r2SCAN predicts that CrMo5 (space group Cmmm) has a second-order elastic constant C44 of 101 GPa, a second-order elastic constant C55 of 102 GPa and a second-order elastic constant C66 of 161 GPa. r2SCAN+rVV10 gives S (space group C2) a second-order elastic constant C44 of 5.5 GPa, a second-order elastic constant C55 of 15.3 GPa, a second-order elastic constant C66 of 5.1 GPa, a second-order elastic constant C15 of -5.7 GPa, a second-order elastic constant C25 of -1.4 GPa and a second-order elastic constant C35 of -16.4 GPa.